At the r2SCAN+D3(BJ) level, MgLa2N2 (magnesium lanthanum nitride) [I4/mmm] shows a V/N of 19.2 Å3/atom. According to PBE0, YAgTe2 (yttrium silver telluride) [P-42_1m] has a calculated E_g of 2.17 eV.